Calculated properties

When the (11-20) face of La₂PtSe [R-3m] (12.4 Å film) is calculated with DFT-PBEsol, the electron work function is 2.86 eV.
We ran DFT-PBEsol on the (11-20) face of Ti₂CAs [R-3m] (6.3 Å film) and found that its electron work function is 4.25 eV.
We ran DFT-PBEsol on the (100) face of LaMnFeSi₂ [I-4m2] (7.9 Å film) and found that its electron work function is 4.04 eV.
When a (10-10) film of InBiO2 (about 9 Å thick (on the ordered crystal's own axes), with As for the outermost Bi) is calculated with rev-vdW-DF2, the electron work function is 4.60 eV.